Simulation summary

Formula & Symmetry & System & Functional & Remark & Result \\
\hline
SiO2 on (001)-oriented Si & - & O atom (bonded to 2 Si at 1.61 to 1.64 Å with an angle of 152°; 2.1 Å from the defect's centre; 0.9 Å into the amorphous SiO2 from the interface) at an O vacancy (charge 0; 0.3 Å into the Si from the interface) in a stack & PBEsol ΔSCF on HSE06 geometries & atoms' shifts narrowly missed their lab check; one small model of the interface & O 1s chemical shift relative to the same atom in the absence of the defect -0.12 eV; initial-state O 1s binding energy shift relative to the same atom in the defect-free structure 0.05 eV; contribution of final-state screening to the oxygen 1s XPS shift compared with the same atom without the defect -0.17 eV \\
amorphous In-Ga-Zn-O (In:Ga:Zn = 1:3:6) & - & O atom (bonded to 2 Ga and 2 Zn; 2.66 Å from the defect) at an O vacancy (charge 0; the missing O was bonded to 2 Ga and 1 Zn; nearest metals Ga at 1.3 Å, Ga at 1.7 Å, Zn at 2.3 Å, Ga at 3.1 Å and Zn at 3.1 Å) & DFT (r2SCAN) & not checked against measurements; a learned potential made the glass; with the core hole its sign may differ & initial-state O 1s core-level binding energy shift relative to the O average in the defect-free film 0.43 eV; initial-state O 1s core-level binding energy shift relative to the same atom in the defect-free structure -0.07 eV \\
diamond cubic Si & - & (Bi_Si + N_i) complex, Cs geometry, charge q = 0 & DFT (r2SCAN) & - & mean N–Si distance over 3 neighbors of the defect N atom in a 64-site cell with one k-point 1.733 Å; net spin magnetic moment 0 μB \\
Si2W & I4/mmm & nickel diffusion by exchange with a vacancy, substitutional on the W site, paired with V_W & optB86b-vdW on r2SCAN geometries & not checked against measurements; may not be converged with the cell's size & binding energy of the solute–vacancy pair (positive values mean binding) 0.28 eV \\
Ge & Fd-3m & B substituting for Ge at an undissociated screw dislocation, Burgers vector 1/2⟨110⟩, line along ⟨110⟩, core structure: glide set, reconstructed with a double period, one defect per 16.1 Å of line & HSE06 on r2SCAN geometries & the same calculation in r2SCAN missed its lab check in Si; an electronic state is unsure & E_b to the dislocation (E_b > 0 attractive), E_F − E_VBM = 0.17 eV 0.07 eV; E_b to the dislocation (E_b > 0 attractive), E_F − E_VBM = 0.42 eV 0.07 eV \\
W (110), bare & - & SiH3(NSi2H6) adsorbed on a full inhibitor layer of (dimethylamino)trimethylsilane (bound by SiMe3(NMe2) → SiC5H14N* + ½ H2; 2.0 per nm²), A = 1.48 nm² per cell & r2SCAN+rVV10 & not checked against measurements; the inhibitors move aside, over an unknown barrier & molecular E_ads, negative for exothermic adsorption -2.94 eV \\
dissociation of adsorbed CH3O into adsorbed CH3 and O on the Al/Ni-terminated NiAl(110) surface & - & - & harmonic transition-state theory on optB88-vdW//rev-vdW-DF2 & the same calculation in rev-vdW-DF2 missed its lab check on barriers & log10 of the forward rate constant in s⁻¹ at 200 °C -1.4; log10 of the forward rate constant in s⁻¹ at 300 °C 1.2; log10 of the forward rate constant in s⁻¹ at 400 °C 3.0; log10 of the reverse reaction rate per site in s⁻¹ at unit coverages and 300 °C -1.0 \\
a vacancy of Hf in amorphous Hf41Si11N48 & - & mean over sites & PBEsol on r2SCAN geometries & not checked against measurements; a learned potential made the glass; sites were chosen for an easy hop of the host's atom & E_vac^f (reference: elemental bulk Hf) 3.15 eV \\
N vacancy near the interface of Si3N4 on polar GaN surfaces & - & 5.3 Å into amorphous Si3N4 from interface 2 (N face, (000-1), of GaN), site bonded to 3 Si & hybrid DFT (HSE06) & one site in one model; includes a wider rearrangement of the stack; the defect moves or rebonds away from this site; not converged with the cell's size; this method missed its lab check; includes rebonding & mass-weighted displacement ΔQ between charge states +3 and +1 11.5 amu^½ Å \\
excess hydrogen atom in a-Ta36Si14N50 & - & energetically preferred site at half saturation, equilibrated with an ideal H2 gas reservoir, averaged over cells & PBEsol on rescaled r2SCAN geometries & not checked against measurements; a cell of the glass isn't fully settled; a learned potential made the glass & log10 of the gas pressure in bar at 25 °C -9.3; log10 of the gas pressure in bar at 100 °C -6.0; log10 of the gas pressure in bar at 400 °C -0.1 \\
gas-phase dissociation tBuSH → tBu + SH & - & parent molecule: tert-butanethiol & PBE0-D3(BJ)//ωB97X-D3(BJ) & not checked against measurements & bond dissociation energy at 0 K 2.90 eV \\
bare TiN(100) facet & - & reaction SiMe3(NMe2) → SiMe3* + NMe2* (dissociative adsorption), A = 1.16 nm² per surface cell & RPBE//r2SCAN+rVV10 & not checked against measurements & overall reaction energy, from the separated reactants to the product 1.78 eV; E_rxn at the most stable site found (product vs. separated reactants) 1.11 eV \\
free pair of neutral beryllium and sulfur atoms & - & energies in the center-of-mass system, collision at zero impact parameter, lowest state found & scalar-relativistic CCSD(T) & not checked against measurements & r_min at 1 eV 1.338 Å; r_min at 3 eV 1.276 Å; r_min at 10 eV 1.137 Å; r_min at 30 eV 0.926 Å; r_min at 100 eV 0.633 Å; r_min at 300 eV 0.433 Å \\
zircon-type HfO4Si & - & (V_O + V_Si) complex, charge -3, spin 1/2, about Cs symmetry, nucleus: O with 1 Si at 1.63 Å and 2 Hf at 2.19 Å, 2.19 Å from the atom with the most spin & DD-PBE0 on HSE06 geometries & - & isotropic hyperfine parameter a for ¹⁷O -15.0 MHz; oxygen-17 anisotropic hyperfine constant b, defined by A∥ = a + 2b -2.19 MHz; ¹⁷O C_Q -3.44 MHz; spin-up minus spin-down electron count in the atom's Voronoi cell 0.077 electrons \\
amorphous In-Zn mixed oxide with a molar In-to-Zn ratio of 1:3 & - & O atom (neighbours Zn at 1.92 Å (which has 3 O), Zn at 1.98 Å (4 O), In at 2.15 Å (6 O); 2.23 Å from the defect) at an O vacancy holding one H (charge -1; as H on metal; the missing O was bonded to 1 In and 3 Zn; nearest metals Zn at 1.5 Å, Zn at 1.7 Å, Zn at 1.8 Å, Zn at 2.6 Å and Zn at 2.9 Å) & DFT (r2SCAN) & not checked against measurements; a learned potential made the glass; metals trap two of the electrons, and in HSE06 such forms are almost never as stable as charge +1; without the cell's charged background, about 0.2 eV higher per unit of positive charge; with the core hole its sign may differ & initial-state O 1s core-level binding energy shift relative to the O average in the defect-free film -0.47 eV; initial-state O 1s core-level binding energy shift relative to the same atom in the defect-free structure -1.08 eV \\
the reaction Ru(cymene)(chd)* → Ru(cymene)* + chd* on Ru(0001) precovered with 5.0 H per nm² & - & 1.59 nm² cell, chd: 1,3-cyclohexadiene, cymene: p-cymene & optB88-vdW//rev-vdW-DF2 & the same calculation in rev-vdW-DF2 missed its lab check on clean surfaces' barriers; the search may have missed a lower arrangement of the layer; the path may rise further; only an estimate, as no saddle converged & activation barrier relative to the adsorbed reactant 1.15 eV \\
amorphous InGaZnO4 & - & H atom (neighbours Ga at 1.63 Å (which has 3 O), Zn at 1.77 Å (3 O); nearest O at 2.70 and 2.71 Å) at an O vacancy holding one H (charge 0; as H on metal; the missing O was bonded to 2 Ga and 1 Zn; nearest metals Zn at 1.8 Å, Ga at 1.9 Å, Ga at 1.9 Å, Zn at 3.2 Å and In at 3.3 Å) & DFT (r2SCAN) & not checked against measurements; a learned potential made the glass; it may ionize in a larger cell; this form is never the stable one in HSE06 & ¹H isotropic hyperfine coupling constant 100 MHz; principal ¹H hyperfine coupling constant of least magnitude 96.0 MHz; ¹H hyperfine coupling tensor principal component (intermediate in magnitude) 99.0 MHz; principal ¹H hyperfine coupling constant of greatest magnitude 105 MHz \\
flat, uncovered (110) face of Zr2Si in the CuAl2 structure, ending in a layer of Zr atoms & - & termination with the outermost layer 0.87 Å above the (Si) layer beneath it, primitive surface unit cell & LAK + Boltzmann transport & the same calculation in r2SCAN missed its lab check on pure metals & 1 - p (0 for a specular surface) 0.303; Δρ·d per surface, thick-film limit, averaged over current directions 10.24 μΩ cm nm; resistivity increase due to surface scattering times film thickness, per surface, for thick films carrying current along [001] 4.55 μΩ cm nm; resistivity increase due to surface scattering times film thickness, per surface, for thick films carrying current along [1-10] 15.94 μΩ cm nm; pre-relaxation diffuseness 1 - p of electron scattering (0 if perfectly specular) 0.257; excess resistivity × film thickness per surface, thick-film limit, assuming completely diffuse surface scattering 33.81 μΩ cm nm \\
bixbyite In2O3 & Ia-3 & (F_O + V_In) complex, charge q = -2, host site In (CN 6, d(In–O) = 2.18 Å) & DFT (r2SCAN) & such values missed their lab check & initial-state shift in O 1s core-electron binding energy (ΔCEBE) from its perfect-crystal value, for a single atom 3.6 Å from the defect center -1.63 eV \\
free pair of neutral germanium and iridium atoms & - & state: lowest found, energy reference: free atoms & scalar-relativistic Hartree-Fock & not checked against measurements; lacks spin-orbit coupling, which matters here & pair potential V(r) at r = 1.6 Å 10.78 eV; pair potential V(r) at r = 1.8 Å 2.797 eV; pair potential V(r) at r = 2 Å -0.181 eV \\
4H-CSi & - & In_Si, polytype 4H, site Si_h, q = -1, N_def = 1E20 cm^-3, carrier scattering excluded & r2SCAN + T-matrix and Boltzmann transport & this method missed its lab check on dopants that give free carriers; the defect's scattering is probably a little low & κ_L (⊥ c, 300 K) 174 W m⁻¹ K⁻¹; κ_ph(300 K) along c 151 W m⁻¹ K⁻¹ \\
[CrCl2(OH)3(H2O)]²⁻(aq) & - & S = 3/2 state in an octahedral environment & B3LYP-D4/C-PCM with no outer waters & - & shortest Cr–Cl bond length 2.472 Å; longest Cr–Cl bond length 2.513 Å; shortest chromium–hydroxide bond length 1.925 Å; largest Cr–O(hydroxido) bond distance 1.937 Å; distance between chromium and the coordinated water oxygen 2.202 Å \\
Si2V & P6_222 & random substitution of silicon by vanadium, 3.2 defects per 100 lattice sites, i.e. 5% of the Si sublattice & r2SCAN on PBEsol geometries & - & electronic density of states at the Fermi energy, N(E_F) 0.55 states/(eV atom) \\
RuAl & Pm-3m & Cu on Al's site at the top of the slip by [001] on (110) & DFT (r2SCAN) & this method probably overstates the magnetism & Bader charge on Cu at the site closest to the fault plane -0.01 e; nearest-neighbor distance of Cu on the site nearest the fault plane 2.433 Å; Q_Bader(Cu), far from the fault 0.06 e; nearest-neighbor distance of Cu far from the fault 2.556 Å \\
a 5-atom Co cluster on Mo(110) & - & lowest form found, unreacted with the surface & r2SCAN+rVV10 & this method missed its lab check; its magnetic state differs between methods; the reference is hcp Co, though this method puts fcc lower & energy per atom relative to the bulk metal 0.36 eV \\
a-Si3N4 surface at coverages of 4.3 nm⁻² for NH2 and 4.3 nm⁻² for NH & - & Hf atom (bonded to 4 N, and to N of the surface) of intact adsorbed Hf(NMe2)4, adsorption density 0.86 nm⁻² & r2SCAN ΔSCF on r2SCAN+rVV10 geometries & not checked against measurements; one small patch, and a learned potential made the glass; the surface is metastable, as it has a lower form; a bond of the surface opens; less sure for a transition metal in a compound & ΔE_b(Hf 4f7/2) with respect to Hf with 4 N nearest neighbors in gaseous Hf[N(CH3)2]4 -0.11 eV; initial-state part of the Hf 4f7/2 shift (relative to Hf bonded to 4 N in gaseous Hf(NMe2)4) 0.72 eV; final-state (screening) part of the Hf 4f7/2 shift (relative to Hf bonded to 4 N in gaseous Hf(NMe2)4) -0.83 eV \\
fluorinated α-Al2O3(0001), with 15.3 F per nm² & - & ligand transfer F* + SiCl2(CH3)2 → Cl* + SiFCl(CH3)2, which hands Cl to a top Al atom (originally bonded to 3 O and 3 F), 1.37 nm² cell & r2SCAN+rVV10 & not checked against measurements & energy of adsorption before the reaction step (negative if bound) -0.32 eV; ΔE (separated reactants → separated products, most stable surface structure found) 0.68 eV \\
the reaction SiH3OH* → SiH2OH* + H* on Ru/Si-terminated CsCl-type RuSi(110) & - & - & harmonic transition-state theory on r2SCAN+rVV10//rev-vdW-DF2 & the same calculation in rev-vdW-DF2 missed its lab check on barriers; it probably has a faster way to split & log10 of the forward rate constant in s⁻¹ at 200 °C 9.2; log10 of the forward rate constant in s⁻¹ at 300 °C 9.9; log10 of the forward rate constant in s⁻¹ at 400 °C 10.5; log10 of the reverse reaction rate per site in s⁻¹ at unit coverages and 300 °C 10.1; log10 of the reactive uptake coefficient per gas-surface collision at T = 300 °C 0.0 \\
gas-phase dissociation InMe2I⁺ → InMe2 + I⁺ & - & - & ωB97M-V//ωB97X-D3(BJ) & not checked against measurements & dissociation energy D_0 5.01 eV \\
free-standing ZrO2 slab (parent phase: tetragonal P42/nmc, orientation: (100), cation layers: 8) & - & hkl in the 3.6 × 3.6 × 5.2 Å cell setting, NH-for-O substitution at 1 per 37 Å² on each face & r2SCAN+rVV10 & not checked against measurements; it may have no barrier to the lower form; only metastable & interlayer spacing between cation layers 1 and 2 (numbered from the surface, averaged over both faces) 1.512 Å; interlayer spacing between cation layers 2 and 3 (numbered from the surface, averaged over both faces) 1.897 Å; interlayer spacing between cation layers 3 and 4 (numbered from the surface, averaged over both faces) 1.796 Å; interlayer spacing between cation layers 4 and 5 (numbered from the surface, averaged over both faces) 1.790 Å \\
Zr(NMe2)4 adsorbed on α-cristobalite SiO2(101) with 4.9 single silanols per nm² & - & coverage 0.61 per nm², reacted: ZrC8H26N4 (with H2 from the surface, on O) & rev-vdW-DF2//r2SCAN+rVV10 & the same calculation in r2SCAN+rVV10 missed its lab check; other products may be lower & energy of reactive adsorption from the gas phase, negative for exothermic adsorption -2.57 eV \\
CH2 on Si-terminated NbSi2(10-12) & - & - & rev-vdW-DF2 & this method missed its lab check & formation energy with CH4(g) and H2(g) as reference states 0.44 eV \\